Computed values

When a Zr atom (bonded to 4 O, and to 3 O of the surface) of intact adsorbed Zr(OMe)4 on hydroxylated α-Al2O3(0001) termination with 15.3 μ-OH/nm² (surface coverage 0.73 nm⁻²) is calculated with PBEsol ΔSCF on r2SCAN+rVV10 geometries (remark: its lab check passed, but had no case like this; its calibration, in a metal, may not carry over; less sure for a transition metal in a compound), the binding energy E_b of the zirconium 3d5/2 level with respect to the vacuum level of the surface without adsorbates (calibrated to one measured line) is 185.14 eV.
When a Zr atom (in C6H18N3Zr; bonded to 3 N, and to 2 O of the surface) of the adsorbed product of the step Zr(NMe2)4 → Zr(NMe2)3* + NMe2* on bare wurtzite ZnO(10-10) (coverage 0.75 per nm²) is calculated with r2SCAN ΔSCF on r2SCAN+rVV10 geometries (remark: its lab check passed, but had no case like this; its calibration, in a metal, may not carry over; the product may have lower forms; less sure for a transition metal in a compound), the binding energy E_b of the zirconium 3d5/2 level with respect to the vacuum level of the surface without adsorbates (calibrated to one measured line) is 186.55 eV.
We ran PBEsol ΔSCF on r2SCAN+rVV10 geometries on a surface Zr atom (bonded to 6 O, and to F of the adsorbate; 0.9 Å below the adsorbate-free surface's top heavy atom; one of 3 alike) beside reacted SF4 (split into F3S (on O and Zr) and F (on Zr)) on clean (-111)-oriented monoclinic ZrO2 surface (surface coverage 0.75 nm⁻²) (remark: its lab check passed, but had no case like this; its calibration, in a metal, may not carry over; other products may be lower; less sure for a transition metal in a compound) and found that its binding energy E_b of the zirconium 3d5/2 level with respect to the vacuum level of the surface without adsorbates (calibrated to one measured line) is 186.51 eV.